First-principles data

1. PbGe3Se4 [Pm]: r2SCAN's bands fitted to HSE06's (with spin-orbit coupling) band-gap energy of the bands employed, from HSE06 with spin-orbit coupling (SOC) 0.85 eV
2. antimony telluride [Pnma]: r2SCAN's bands fitted to HSE06's (with spin-orbit coupling) band-gap energy of the bands employed, from HSE06 with spin-orbit coupling (SOC) 0.53 eV
3. beryllium aluminum sulfide BeAl2S4 [I-42m]: r2SCAN's bands fitted to HSE06's (with spin-orbit coupling) band-gap energy of the bands employed, from HSE06 with spin-orbit coupling (SOC) 3.98 eV
4. MgCd2Te3 [Imm2], temperature: 600, bands: hse06, carriers: electrons, doping: 19: r2SCAN's bands fitted to HSE06's (with spin-orbit coupling) band-gap energy of the bands employed, from HSE06 with spin-orbit coupling (SOC) 1.84 eV
5. half-Heusler hafnium nickel tin [F-43m]: r2SCAN's bands fitted to HSE06's (with spin-orbit coupling) band-gap energy of the bands employed, from HSE06 with spin-orbit coupling (SOC) 0.40 eV
6. potassium monophosphide [P2_12_12_1]: r2SCAN's bands fitted to HSE06's (with spin-orbit coupling) band-gap energy of the bands employed, from HSE06 with spin-orbit coupling (SOC) 1.77 eV
7. GaOF [Pmn2_1]: r2SCAN's bands fitted to HSE06's (with spin-orbit coupling) band-gap energy of the bands employed, from HSE06 with spin-orbit coupling (SOC) 4.15 eV
8. orthorhombic InS [Pnnm]: r2SCAN's bands fitted to HSE06's (with spin-orbit coupling) band-gap energy of the bands employed, from HSE06 with spin-orbit coupling (SOC) 1.82 eV
9. silver zinc gallium sulfide AgZn3GaS5 [P1]: r2SCAN's bands fitted to HSE06's (with spin-orbit coupling) band-gap energy of the bands employed, from HSE06 with spin-orbit coupling (SOC) 2.90 eV
10. GaAlN2 [P3m1]: r2SCAN's bands fitted to HSE06's (with spin-orbit coupling) band-gap energy of the bands employed, from HSE06 with spin-orbit coupling (SOC) 4.23 eV
11. Si2TeSe2 [Cc]: r2SCAN's bands fitted to HSE06's (with spin-orbit coupling) band-gap energy of the bands employed, from HSE06 with spin-orbit coupling (SOC) 1.96 eV
12. Mg5SeS4 [I4/m], temperature: 600, bands: hse06, carriers: electrons, doping: 19: r2SCAN's bands fitted to HSE06's (with spin-orbit coupling) band-gap energy of the bands employed, from HSE06 with spin-orbit coupling (SOC) 3.50 eV
13. calcium tin selenide Ca3SnSe4 [R-3m], temperature: 600, bands: hse06, carriers: holes, doping: 19: r2SCAN's bands fitted to HSE06's (with spin-orbit coupling) band-gap energy of the bands employed, from HSE06 with spin-orbit coupling (SOC) 1.99 eV
14. AuAsS [Pca2_1]: r2SCAN's bands fitted to HSE06's (with spin-orbit coupling) band-gap energy of the bands employed, from HSE06 with spin-orbit coupling (SOC) 0.92 eV
15. chalcopyrite cadmium germanium phosphide: r2SCAN's bands fitted to HSE06's (with spin-orbit coupling) band-gap energy of the bands employed, from HSE06 with spin-orbit coupling (SOC) 1.95 eV
16. ordered Hg0.5Cd0.5S [Pna2_1]: r2SCAN's bands fitted to HSE06's (with spin-orbit coupling) band-gap energy of the bands employed, from HSE06 with spin-orbit coupling (SOC) 1.29 eV